Calculations on BaRu3Sn6 (space group Cmcm, No. 63) (crystal structure from r2SCAN, cell edges c, a, b in order of increasing length) with r²SCAN with spin–orbit coupling + Boltzmann transport with a constant relaxation time (remark: the same calculation in r2SCAN missed its lab check on Hall coefficients for a constant mean free path; so anisotropic that a polycrystal's value can lie far from the mean) yield an ordinary weak-field Hall coefficient at 295 K (negative if electron-like) (field along a) of -7.70 ×10⁻¹⁰ m³/C, an ordinary weak-field Hall coefficient at 295 K (negative if electron-like) (field along b) of 9.40 ×10⁻¹⁰ m³/C, an ordinary weak-field Hall coefficient at 295 K (negative if electron-like) (field along c) of 32.7 ×10⁻¹⁰ m³/C and an ordinary weak-field Hall coefficient at 295 K (negative if electron-like) (averaged over directions) of 11.5 ×10⁻¹⁰ m³/C. Calculations on ScFeB4 (space group Pbam) (r2SCAN structure, axes c < a < b) with LAK + Boltzmann transport with a constant mean free path (remark: the same calculation in r2SCAN missed its lab check; a component's sign depends on the scattering that is assumed) yield an ordinary weak-field Hall coefficient at 295 K (negative if electron-like) (field along a) of -2.75 ×10⁻¹⁰ m³/C, an ordinary weak-field Hall coefficient at 295 K (negative if electron-like) (field along b) of -2.14 ×10⁻¹⁰ m³/C, an ordinary weak-field Hall coefficient at 295 K (negative if electron-like) (field along c) of -7.22 ×10⁻¹⁰ m³/C and an ordinary weak-field Hall coefficient at 295 K (negative if electron-like) (averaged over directions) of -4.04 ×10⁻¹⁰ m³/C. With r²SCAN + Boltzmann transport with a constant mean free path, we obtain for Ca3Rh8B6 (space group Fmmm, No. 69) (r2SCAN-relaxed structure, a < b < c) (remark: this method missed its lab check) an ordinary weak-field Hall coefficient at 295 K (negative if electron-like) (field along a) of 7.91 ×10⁻¹⁰ m³/C, an ordinary weak-field Hall coefficient at 295 K (negative if electron-like) (field along b) of 1.15 ×10⁻¹⁰ m³/C, an ordinary weak-field Hall coefficient at 295 K (negative if electron-like) (field along c) of 1.34 ×10⁻¹⁰ m³/C and an ordinary weak-field Hall coefficient at 295 K (negative if electron-like) (averaged over directions) of 3.46 ×10⁻¹⁰ m³/C. Calculations on AuTe2I (space group Pmma, No. 51) (r2SCAN-relaxed structure, b < c < a) with LAK + Boltzmann transport with a constant relaxation time (remark: the same calculation in r2SCAN missed its lab check on Hall coefficients for a constant mean free path; without dispersion, so weakly bound layers or chains may lie too far apart; its Fermi surface is small, so slight doping could change this greatly; so anisotropic that a polycrystal's value can lie far from the mean) yield an ordinary weak-field Hall coefficient at 295 K (negative if electron-like) (field along a) of 247 ×10⁻¹⁰ m³/C, an ordinary weak-field Hall coefficient at 295 K (negative if electron-like) (field along b) of -694 ×10⁻¹⁰ m³/C, an ordinary weak-field Hall coefficient at 295 K (negative if electron-like) (field along c) of -121 ×10⁻¹⁰ m³/C and an ordinary weak-field Hall coefficient at 295 K (negative if electron-like) (averaged over directions) of -189 ×10⁻¹⁰ m³/C. Calculations on Ba2MgIr4Ge4 (space group Cmcm) (r2SCAN structure, axes b < a < c) with LAK + Boltzmann transport with a constant relaxation time (remark: the same calculation in r2SCAN missed its lab check on Hall coefficients for a constant mean free path; a component's sign depends on the scattering that is assumed; so anisotropic that a polycrystal's value can lie far from the mean) yield an ordinary weak-field Hall coefficient at 295 K (negative if electron-like) (field along a) of 0.701 ×10⁻¹⁰ m³/C, an ordinary weak-field Hall coefficient at 295 K (negative if electron-like) (field along b) of -3.10 ×10⁻¹⁰ m³/C, an ordinary weak-field Hall coefficient at 295 K (negative if electron-like) (field along c) of 9.31 ×10⁻¹⁰ m³/C and an ordinary weak-field Hall coefficient at 295 K (negative if electron-like) (averaged over directions) of 2.31 ×10⁻¹⁰ m³/C. With r²SCAN + Boltzmann transport with a constant relaxation time, we obtain for Lu4NiGa12 (space group Im-3m) (r2SCAN structure) (remark: this method missed its lab check on Hall coefficients for a constant mean free path; the mean Hall coefficient's sign depends on the scattering that is assumed) an ordinary weak-field Hall coefficient at 295 K (negative if electron-like) of -2.70 ×10⁻¹⁰ m³/C. With RPBE + Boltzmann transport with electron-phonon scattering, we obtain for epsilon-HfH2 (space group I4/mmm) (remark: the same calculation in r2SCAN missed its lab check on Hall coefficients for a constant mean free path) an ordinary weak-field Hall coefficient at 295 K (negative if electron-like) (field along a) of -5.93 ×10⁻¹⁰ m³/C, an ordinary weak-field Hall coefficient at 295 K (negative if electron-like) (field along c) of -12.0 ×10⁻¹⁰ m³/C, an ordinary weak-field Hall coefficient at 295 K (negative if electron-like) (averaged over directions) of -7.97 ×10⁻¹⁰ m³/C and a phonon-limited Hall mobility at 295 K (from the means over directions) of 57 cm²/(V s). Calculations on rock-salt HfC (space group Fm-3m) (r2SCAN structure) with HSE06 + Boltzmann transport with a constant relaxation time (remark: the same calculation in r2SCAN missed its lab check on Hall coefficients for a constant mean free path; the mean Hall coefficient's sign depends on the scattering that is assumed) yield an ordinary weak-field Hall coefficient at 295 K (negative if electron-like) of -3.10 ×10⁻¹⁰ m³/C.